Computed values

1. Ta2N (space group P-31m), S trapped at a vacancy of Ta, 5 Ta and 1 N around the S atom, N of the host moved out of lattice position: PBEsol on rescaled r2SCAN geometries (remark: not checked against measurements; the lowest interstitial has a host atom off its site, which may take a high barrier to reach; in the undisturbed crystal it would dissolve less, bind to vacancies more strongly and perhaps move faster) binding energy of interstitial sulfur to the vacancy excluding ZPE (positive for attraction) 2.89 eV, zero-point-corrected vacancy binding energy E_bind of interstitial S (ZPE from r2SCAN, positive when binding is favorable) 2.90 eV
2. RuO2 (space group P42/mnm), S trapped at a vacancy of O, S adjacent to 3 Ru and 1 O: r²SCAN (remark: not checked against measurements; run without spin, though r2SCAN would give the crystal moments) binding energy of interstitial sulfur to the vacancy excluding ZPE (positive for attraction) 4.46 eV, binding energy E_b between the vacancy and the S interstitial (zero-point vibrations included, positive if binding is favourable) 4.50 eV